Simulation summary

Si(100)-2×1 surface saturated with H–Si–Si–NH2 dimers, all oriented the same way within a row, Cl atom (bonded to Si; accepting an H bond from N) of intact adsorbed SiHCl3, surface coverage 0.85 nm⁻² by r2SCAN+rVV10 => bond length Cl-Si 2.16 Å, hydrogen-bond length from H to its acceptor (accepted from N) 2.49 Å, height above the adsorbate-free surface's top heavy atom 2.6 Å
a-SiO2 functionalized with OH at 4.1 groups/nm², Cl atom (in Cl4Si2; bonded to Si; one of 4 alike) of the adsorbed product of the step O-H* + O-Si(SiCl3)Cl2* → (O)2Si(SiCl3)Cl* + HCl (earlier: Si2Cl6 binds at O-H and loses Cl as HCl; SiCl3 = trichlorosilyl), surface coverage 0.69 nm⁻² by r2SCAN+rVV10 (remark: one small patch, and a learned potential made the glass; the surface is metastable, as it has a lower form; the product may have lower forms) => bond length Cl-Si 2.04 Å, height above the adsorbate-free surface's top heavy atom 2.2 Å